Computed values

crystal	space group	case	functional	remark	result
WMoS4	No. 187	-1% [11-20] uniaxial strain	rev-vdW-DF2	without LO-TO splitting	maximum zone-center phonon frequency (no LO-TO splitting) 461 cm^-1
rubidium hydrogen sulfide	No. 11	-	r²SCAN	-	theoretical E_g^dir 3.690 eV
ZrNb2TaS8	No. 156	-	HSE06+D3(BJ)	doubtful: the cells may be in different spin or electronic states, so their differences needn't come from the stated change	electronic DOS in a window of about ±0.4 eV centered on the Fermi energy 0.449 states/eV per atom
MnPt5	No. 65	-	vdW-DF-C09	-	magnetic moment per atom 0.7 Bohr magnetons per atom
Ag2In2SnSb	No. 115	-	rVV10	-	electronic DOS in a window of about ±0.2 eV centered on the Fermi energy 0.419 states/eV per atom
MgZrCu4	No. 216	-	EAM (force field)	-	lowest optical-branch frequency at the BZ center (negative for an imaginary mode) 84.20 cm^-1
Al6P2As3Sb	P3m1	-	r²SCAN	-	effective mass of electrons 0.39 m_0
Ag3AlGa2O6	No. 12	+2% [001] uniaxial strain, lateral dimensions fixed	HSE	-	theoretical band gap 2.2 eV